First-principles data

MgIn2O4 (space group P4122)
functional: r2SCAN meta-GGA
dν/dP of the highest-wavenumber mode: 6.0 cm-1/GPa
Grüneisen parameter of the highest-frequency mode: 1.40
minimum Grüneisen coefficient of vibrational modes with wavenumbers of at least 50 cm-1: -0.8
modulus of volume elasticity: 156 GPa